DFT results

WMoO6 (space group P4/nmm), -1.5% biaxial strain in the (001) plane by PBEsol => average volume per atom 14 Å³/atom
InGa3Al3P7 (space group Cm) by GFN1-xTB (tight binding) => average volume per atom 22 Å³/atom
NaCl-type hafnium(IV) carbide by PBE => average volume per atom 13 Å³/atom
YbSnWO6 (space group P4mm), at 3 GPa by r2SCAN => average volume per atom 13 Å³/atom